Boltzmann equation in r2SCAN+U run on Ag2NiMnO4 in P2/m (remark: without scattering by spins) finished: κL,max/κL,min at 300 K from the r²SCAN+U phonon BTE = 1.66, minimum over directions of the lattice thermal conductivity κl at 300 K from Boltzmann transport using r2SCAN with a Hubbard U correction = 16.41 W/m-K, isotropically averaged lattice contribution to the thermal conductivity at 300 K (DFT+U, r2SCAN functional) = 22.8 W/m-K
DFT (r2SCAN) run on Ca4Au5Ge3 in Cm finished: bulk elastic modulus = 76 GPa
hybrid DFT (HSE06) run on Sn₃Te₄ in R3̄m finished: net magnetization = 0.0 μ_B/atom
HSE06+D3 run on zinc-blende InSb in F-43m finished: net magnetization = 0.0 μ_B/atom
r2SCAN+rVV10 run on InSbF6 in R-3 finished: average volume per atom = 15 Å³/atom
hybrid DFT (HSE06) run on TlAg6F12 in R-3 finished: computed electronic band gap = 0.3 eV
r2SCAN+U run on Ca₃Mn₂WO₉ in P2₁/c finished: average volume per atom = 11 Å³/atom
hybrid DFT (HSE06) run on ordered AlSb₀.₅P₀.₅ in I4̄2d finished: average volume per atom = 24 Å³/atom
DFT (r2SCAN) run on Rb4TeO5 in I4 finished: computed direct gap Eg^dir = 2.27 eV
DFT (r2SCAN) run on LiPrAsH in P4/nmm finished: formation energy = -1.1 eV per atom
DFT (r2SCAN) run on Zr4InC2 in Cmcm, (023) surface finished: E_surf = 1.8 J/m²
DFT (r2SCAN) run on HoPtGa in Pnma finished: formation energy = -1.2 eV per atom
the Boltzmann equation for a metal (on r2SCAN's electron-phonon coupling, with PBEsol's spin-orbit correction) run on Sc4SbS2 in C2/m, spin-orbit: if heavy finished: ρph(300 K) = 62.59 μΩ cm, ρph(300 K) along the best-conducting direction (r2SCAN, SOC-corrected where applicable) = 52.07 μΩ cm, maximum-to-minimum directional resistivity ratio from r2SCAN with any spin-orbit coupling correction = 1.58, electron λ_mfp (300 K, r2SCAN, any SOC correction applied) = 4.6 nm, electron Drude lifetime τD at T = 300 K from r2SCAN, with spin–orbit correction if any = 13.3 fs, r2SCAN resistivity of a square wire of width 8 nm at 300 K, including any spin-orbit correction = 81.2 μΩ cm
DFT (r2SCAN) run on Nb₃C in Pmmn, (0 2 1) slab finished: vacuum work function = 4.0 eV
DFT (r2SCAN) run on Rh₃Bi₂S₂ in I2₁3 finished: spectral bandwidth of optical hyperbolicity = 0.00 eV, CIELAB chroma = 1, CIELAB lightness = 76.4, a* (+ red, − green) = 1, colour coordinate b* = 1, plasma energy (minimum over polarisation directions) = 2.47 eV
DFT (r2SCAN) run on CaSn₅O₁₁ in Cmcm finished: net magnetization = 0.0 μ_B/atom
HSE06 with spin-orbit coupling where it matters, averaged at 300 K, over all directions run on Ca₆TiO₈ in Fm3̄m finished: direction-averaged hole mass from HSE06 = 3.31 m_0
DFT (r2SCAN) run on BaMg₂Ge₂ in I4/mmm finished: electron-phonon resistivity at 300 K = 65 μΩ cm
DFT (r2SCAN) run on ScVO in P4/nmm finished: r2SCAN resistivity of a square wire of width 8 nm at 300 K, including any spin-orbit correction = 29.0 μΩ cm, electron Drude lifetime τD at T = 300 K from r2SCAN, with spin–orbit correction if any = 21.5 fs, phonon-limited resistivity at 77 K from the Ziman formula (r2SCAN, including any spin-orbit correction) = 0.92 μΩ cm, plasma energy ħω_p calculated with r2SCAN, including any SOC shift = 3.85 eV, phonon-limited (1/ρ)(dρ/dT) at T = 300 K = 0.433 % per K, maximum-to-minimum directional resistivity ratio from r2SCAN with any spin-orbit coupling correction = 1.37
DFT (r2SCAN) run on TiMnZnGa in Pmmm finished: net magnetization = 0.0 μ_B/atom
hybrid DFT (HSE06) run on ordered ZnSe₀.₇₅S₀.₂₅ in P4̄3m, temperature: 300 finished: c-axis lattice thermal conductivity at 300 K from the Boltzmann transport equation with HSE06 = 15.90 W/m-K
DFT (r2SCAN) run on Gd2RhAl6Si4 in R-3m (remark: the magnetic order is undecided) finished: net magnetization = 1.1 μ_B/atom
DFT (r2SCAN) run on Ta3NbW in I4mm finished: ρ_calc = 15.53 g/cm³, decomposition energy (negative if stable) = 16 meV per atom, cohesive energy (E_coh) = 7.69 eV per atom, density of states at the Fermi level = 1.10 per eV per atom
an optimally tuned hybrid with spin-orbit coupling run on spinel MgSc₂Te₄ finished: computed electronic band gap = 1.2 eV